DFT results

monoclinic Li5Ni2Fe2O10 in C2, #5; r²SCAN+U (remark: the magnetic order is undecided); highest magnetic moment on any atom: 3.92 Bohr magnetons; magnetization: 0.63 T; energy advantage of parallel spin alignment over the best alternative arrangement: 0.0 meV per magnetic atom
tetragonal IrOs2O6 in P4_2/mnm, #136; r²SCAN (remark: the magnetic order is undecided); highest magnetic moment on any atom: 0.29 Bohr magnetons; magnetization: 0.00 T; absolute value of the spin polarization at EF: 0.0 %; energy advantage of parallel spin alignment over the best alternative arrangement: -3.7 meV per magnetic atom